Calculated properties

formula; space group; system; method; remark; energy of substitution [eV]
ditungsten trinitride; P6_3/mmc; substitutional B on the N site (BN) (3-fold site), 1-in-24 replacement; PET-OMAD-S (machine-learned potential); doubtful: it includes the strain energy of another functional's geometry; -3.79
UCoGa5; P4/mmm; substitutional Ir on the Co site (IrCo), 1-in-4 replacement; HSE; -; -1.75
linzhiite (iron disilicide); -; substitutional Ni on the Si site (NiSi), 1-in-16 replacement; HSE; -; 0.31
Ti2TaRu4Al; R3m; substitutional Nb on the Ta site (NbTa), 1-in-4 replacement; BEEF-vdW; doubtful: it includes the strain energy of another functional's geometry; 0.29
Ba2SnBiO6; Fm-3m; substitutional As on the Sn site (AsSn), 1-in-4 replacement; r2SCAN+SOC; doubtful; 1.09
TaMn2Si; Fm-3m; substitutional Ge on the Si site (GeSi), 1-in-8 replacement; HSE; doubtful: it includes the strain energy of another functional's geometry; 0.21
Mg9GaSn2; P4/mmm; In substituting for Sn, 1 in 8; r2SCAN+D3(BJ)-ATM; -; 0.23
PdAl3; Pnma; substitutional Sn on the Al site (SnAl) (9-fold site), 1-in-24 replacement; GGA-PBEsol; -; 0.47
Sc2Ir; Fd-3m; substitutional Ti on the Sc site (TiSc) (6-fold site), 1-in-16 replacement; HSE; -; -0.41
AlB2-type scandium diboride; -; substitutional vanadium on the Sc site, 1-in-8 replacement; DFT-LDA; doubtful: it includes the strain energy of another functional's geometry; 0.18
Sc2RuPd; P4/mmm; substitutional Nb on the Sc site (NbSc), 1-in-16 replacement; SevenNet-l3i5 (machine-learned potential); -; 0.88
beta-mercury(II) sulfide; F-43m; substitutional Ga on the Hg site (GaHg), 1-in-27 replacement; HSE; doubtful: it includes the strain energy of another functional's geometry; -1.01
hexagonal gallium monotelluride; P6_3/mmc; substitutional Be on the Ga site (BeGa), 1-in-16 replacement; OFR2; doubtful: it includes the strain energy of another functional's geometry; 0.67
cadmium carbodiimide; R-3m; substitutional Sn on the Cd site (SnCd), 1-in-8 replacement; r²SCAN; -; 1.23
KRuO3; R-3m; substitutional Ir on the Ru site (IrRu), 1-in-8 replacement; r²SCAN; doubtful; 1.48
CuTiGe; I4/mmm; Bi substituting for Ge, 1 in 18; SG4; doubtful: it includes the strain energy of another functional's geometry; 1.93